DFT results

At the r2SCAN level, CaMgF$_4$ (space group P2/c) shows a bulk elastic modulus of 76 GPa.
According to r2SCAN, Ba$_6$N$_3$H$_2$Br (space group P-3m1) has a bulk elastic modulus of 37 GPa.
According to r2SCAN+rVV10, Ba3V2O8 (space group R-3m) has a bulk elastic modulus of 84 GPa.
According to r2SCAN, FeCo$_4$Al (space group C2/m) has a bulk elastic modulus of 179 GPa.